First-principles data

Compound  Symmetry  Theory  Remark  Formation energy [eV per atom]  experiment
Cr2Ta2C3  C2/m  r2SCAN-L  doubtful: it includes the strain energy of another functional's geometry  -0.4  -
Ta3Ti5  P4/mmm  PET-MAD-S 1.6 (machine-learned potential)  -  0.1  -
Na2YSbO4  P2/m  r²SCAN  -  -2.2  -
HfSn3S6Se2  C2/m  rev-vdW-DF2  -  -0.7  -
Sr2AlGeP  P2_1/m  GGA-PBEsol  -  -0.8  -
Hg2Be3S3Te2  R3m  GGA-PBEsol  -  -0.4  -
MgScAuPt  P4mm  TM  -  -0.8  -
Sc2AsS  P6_3/mmc  SCAN  doubtful: it includes the strain energy of another functional's geometry  -1.8  -
PdIrGeSi  Cmmm  r²SCAN  -  -0.2  -
NaInSe2  R-3m  r2SCAN+D3(BJ)  doubtful: it includes the strain energy of another functional's geometry  -1.0  -
HfGaAl2  I4/mmm  SCAN  -  -0.5  -
Ga7P3As2Sb2  R3m  r²SCAN  -  -0.4  -
Ba2SrAs2  P-3m1  PET-MAD-S 1.6 (machine-learned potential)  -  -1.3  -
Hg4S3Te  Pmn2_1  HSE  -  -0.2  -
ScRh2NiB  P4/mmm  TPSS  doubtful: it includes the strain energy of another functional's geometry  -0.7  -
BaAg2MoS4  I222  MACE-MPA-0 (machine-learned potential)  not the ground state; doubtful: it relaxed to a cell whose proportions differ from the given one's by over 8%  -0.7  -
Pd3In2Ge  P6/mmm  r²SCAN  -  -0.4  -
Ni3C  R-3c  HSE  -  0.1  Ni3C (hexagonal, R-3c): formation enthalpy = 0.0933 eV/atom (298 K)
MgPd2As  Fm-3m  MS2  -  -0.5  -
ZrPtSSe3  P3m1  MS1  doubtful: it includes the strain energy of another functional's geometry  -1.0  -
B1 SiC  -  DFT-LDA  -  0.4  SiC (phase not stated): formation enthalpy = -65.3 kJ/mol, or -0.338 eV/atom (298 K, marked uncertain)
RbBeAs  P-6m2  r²SCAN  -  -0.5  -
TiWSi  I4mm  SevenNet-l3i5 (machine-learned potential)  -  -0.5  -
AlIn3NP2As  Pm  SOGGA11  -  -0.1  -